Calculated properties

Within DFT (PBEsol), Mg$_4$S$_3$Te (Pm) is found to have a mean separation ⟨d⟩ between tellurium and its 4 closest neighbors of 2.751 Å.

Zn$_6$Te$_2$S$_3$Se (Pmm2) was studied in DFT (PBEsol), where its mean separation ⟨d⟩ between tellurium and its 4 closest neighbors equals 2.577 Å.

Ge$_2$BiSbTeSe$_4$ (Cm) was studied in DFT (PBEsol), where its mean separation ⟨d⟩ between tellurium and its 4 closest neighbors equals 2.963 Å and its mean separation ⟨d⟩ between selenium and its 4 closest neighbors equals 2.826 Å.

Within DFT (PBEsol), Mg$_4$Cd$_4$S$_4$Te$_3$Se (Imm2) is found to have a mean separation ⟨d⟩ between tellurium and its 4 closest neighbors of 2.747 Å.

Cd2Zn4S3TeSe2 (Cm) was studied in r2SCAN meta-GGA, where its mean separation ⟨d⟩ between tellurium and its 4 closest neighbors equals 2.699 Å and its mean separation ⟨d⟩ between selenium and its 4 closest neighbors equals 2.517 Å.

Within DFT (PBEsol), Ag$_4$Mg$_2$Ge$_2$Te$_7$S (P1) is found to have a mean separation ⟨d⟩ between tellurium and its 4 closest neighbors of 2.726 Å.